{"formula": "Rb₂SiAs₂", "sg": "No. 72", "case": "electron carriers", "xc": "r2SCAN with spin–orbit coupling", "Seebeck coefficient α for a doping density of 1e+18/cm³ at 600 K [μV/K]": -668, "Seebeck coefficient α for a doping density of 1e+19/cm³ at 600 K [μV/K]": -470, "Seebeck coefficient α for a doping density of 1e+20/cm³ at 600 K [μV/K]": -280, "Seebeck coefficient α for a doping density of 1e+21/cm³ at 600 K [μV/K]": -122}
{"formula": "Bi₂CaBa₂", "sg": "No. 36", "case": "holes", "xc": "r2SCAN with spin–orbit coupling", "remark": "The undoped crystal's own electrons and holes change the coefficient by 10 μV/K or more up to 10¹⁸ per cm³ at 900 K, and the second set's often at heavier doping and lower temperature too. Those values hang on the gap, and on giving electrons and holes the same relaxation time. r2SCAN usually makes a gap too narrow. HSE06 gives these bands a gap of 0.95 eV", "Seebeck coefficient α for a doping density of 1e+18/cm³ at 600 K [μV/K]": 580, "Seebeck coefficient α for a doping density of 1e+19/cm³ at 600 K [μV/K]": 384, "Seebeck coefficient α for a doping density of 1e+20/cm³ at 600 K [μV/K]": 197, "Seebeck coefficient α for a doping density of 1e+21/cm³ at 600 K [μV/K]": 60}
{"formula": "Bi₂O₆Se", "sg": "No. 68", "case": "electron carriers", "xc": "r2SCAN with spin–orbit coupling", "Seebeck coefficient α for a doping density of 1e+18/cm³ at 600 K [μV/K]": -523, "Seebeck coefficient α for a doping density of 1e+19/cm³ at 600 K [μV/K]": -327, "Seebeck coefficient α for a doping density of 1e+20/cm³ at 600 K [μV/K]": -148, "Seebeck coefficient α for a doping density of 1e+21/cm³ at 600 K [μV/K]": -33}
{"formula": "YLiSe₂", "sg": "No. 166", "case": "electron carriers", "xc": "HSE06 with spin–orbit coupling", "Seebeck coefficient α for a doping density of 1e+18/cm³ at 600 K [μV/K]": -599, "Seebeck coefficient α for a doping density of 1e+19/cm³ at 600 K [μV/K]": -401, "Seebeck coefficient α for a doping density of 1e+20/cm³ at 600 K [μV/K]": -211, "Seebeck coefficient α for a doping density of 1e+21/cm³ at 600 K [μV/K]": -69}
{"formula": "Cs₂TeO₃", "sg": "No. 150", "case": "electron carriers", "xc": "r2SCAN with spin–orbit coupling", "Seebeck coefficient α for a doping density of 1e+18/cm³ at 600 K [μV/K]": -713, "Seebeck coefficient α for a doping density of 1e+19/cm³ at 600 K [μV/K]": -515, "Seebeck coefficient α for a doping density of 1e+20/cm³ at 600 K [μV/K]": -319, "Seebeck coefficient α for a doping density of 1e+21/cm³ at 600 K [μV/K]": -135}
{"formula": "AlPt₂Zr₂Sb", "sg": "No. 122", "case": "holes", "xc": "HSE06 with spin–orbit coupling", "Seebeck coefficient α for a doping density of 1e+18/cm³ at 600 K [μV/K]": 694, "Seebeck coefficient α for a doping density of 1e+19/cm³ at 600 K [μV/K]": 495, "Seebeck coefficient α for a doping density of 1e+20/cm³ at 600 K [μV/K]": 299, "Seebeck coefficient α for a doping density of 1e+21/cm³ at 600 K [μV/K]": 120}
{"formula": "cubic WMgPb₂O₆", "case": "electron carriers", "xc": "r2SCAN with spin–orbit coupling", "Seebeck coefficient α for a doping density of 1e+18/cm³ at 600 K [μV/K]": -714, "Seebeck coefficient α for a doping density of 1e+19/cm³ at 600 K [μV/K]": -516, "Seebeck coefficient α for a doping density of 1e+20/cm³ at 600 K [μV/K]": -323, "Seebeck coefficient α for a doping density of 1e+21/cm³ at 600 K [μV/K]": -157}
{"formula": "Mg2C3", "sg": "C2/m", "case": "holes", "xc": "r2SCAN with spin–orbit coupling", "Seebeck coefficient α for a doping density of 1e+18/cm³ at 600 K [μV/K]": 694, "Seebeck coefficient α for a doping density of 1e+19/cm³ at 600 K [μV/K]": 496, "Seebeck coefficient α for a doping density of 1e+20/cm³ at 600 K [μV/K]": 304, "Seebeck coefficient α for a doping density of 1e+21/cm³ at 600 K [μV/K]": 159}